First-principles data

Within linear response in r2SCAN, rhombohedral Li<sub>2</sub>AgGa<sub>2</sub> (R-3m) is found to have a λ<sub>e</sub>-ph of 0.45.
orthorhombic Zr<sub>3</sub>GeO (Cmcm) was studied in linear response in r2SCAN, where its λ<sub>e</sub>-ph equals 0.34.
monoclinic Cs<sub>6</sub>RbS (C2/c) was studied in linear response in r2SCAN, where its λ<sub>e</sub>-ph equals 0.14.
Within linear response in r2SCAN, tetragonal Nb<sub>4</sub>N<sub>5</sub> (I4/m) is found to have a λ<sub>e</sub>-ph of 2.19.